| Crystal | Space group | System | Method | Remark | Calculated band gap [eV] |
|---|---|---|---|---|---|
| Y<sub>2</sub>NiGa | P4/mmm, no. 123 | lattice fixed to that of Sc<sub>2</sub>NiGa | SG4 | - | 0.0 |
| C<sub>5</sub>FeO<sub>5</sub> | C2/c, no. 15 | - | HISS | - | 5.4 |
| Sc<sub>3</sub>Sn | Pm-3m, no. 221 | lattice fixed to that of Ti<sub>3</sub>Sn | hybrid DFT (HSE06) | - | 0.0 |
| CoAl3 | P63/mmc | +2.25% uniaxial strain along [0001] | DFT (r2SCAN) | - | 0.0 |
| LiScTaCoCu<sub>2</sub>Al<sub>3</sub> | Pm, no. 6 | under biaxial strain of -0.8% in the (001) plane | r²SCAN+SOC | - | 0.0 |
| C<sub>4</sub>H<sub>9</sub>N<sub>7</sub> | P2<sub>1</sub>/m, no. 11 | - | HSEsol | - | 6.4 |
| ordered GaSe<sub>0.75</sub>S<sub>0.25</sub> | Pm, no. 6 | - | TM | - | 1.4 |
| WNiCoCu | F-43m, no. 216 | lattice fixed to that of WRhCoCu | hybrid DFT (HSE06) | - | 0.0 |
| Ba<sub>3</sub>ZnSe<sub>4</sub> | R-3c, no. 167 | - | GW (G0W0@HSE06) | - | 3.1 |
| Ba<sub>2</sub>SnOS<sub>3</sub> | Immm, no. 71 | - | hybrid DFT (HSE06) | - | 1.6 |
| Bi<sub>2</sub>Te<sub>3</sub>O<sub>10</sub> | C2/c, no. 15 | - | hybrid DFT (HSE06) | - | 4.0 |
| Fe<sub>9</sub>Al<sub>3</sub>O<sub>2</sub> | P-3m1, no. 164 | - | hybrid DFT (HSE06) | - | 0.0 |
| CrTeBr | R3m, no. 160 | - | hybrid DFT (HSE06) | - | 1.0 |
| C14H12F12I2N2 | P-1 | at 6 GPa | HISS | - | 5.5 |
| TaZn7 | Fm-3m | +1.5% uniaxial strain along [111] | SCAN | - | 0.0 |
| orthorhombic Ti<sub>3</sub>Sn | - | strained +1.12% in shear between [100] and [010] | hybrid DFT (HSE06) | - | 0.0 |
| CoNiFe6 | Cmmm | - | r²SCAN+rVV10 | - | 0.0 |
| Zn7S5SeTe | R3m | +1.5% uniaxial strain along [0001] | optPBE-vdW | doubtful: the gap is so narrow that the bands may be crossed or inverted | 0.1 |
| Ta<sub>2</sub>HfS<sub>2</sub>Se<sub>4</sub> | P3m1, no. 156 | under 3 GPa pressure | r²SCAN+D3(BJ) | - | 0.0 |
| InAl<sub>2</sub>Ga<sub>2</sub>Sb<sub>3</sub>As<sub>2</sub> | Cm, no. 8 | - | DFT (PBEsol) | - | 0.0 |
| V<sub>6</sub>RuCo | Pm-3, no. 200 | uniaxial strain ∥ [001]: +0.5% | DFT (PBEsol) | - | 0.0 |
| orthorhombic chromous iodide | - | - | r²SCAN+D3(BJ) | - | 0.6 |
| Li<sub>2</sub>MnTeO<sub>6</sub> | R3, no. 146 | spin-parallel state | hybrid DFT (HSE06) | - | 2.9 |
| BaCaMg<sub>4</sub>As<sub>4</sub> | Cmmm, no. 65 | - | hybrid DFT (HSE06) | - | 1.0 |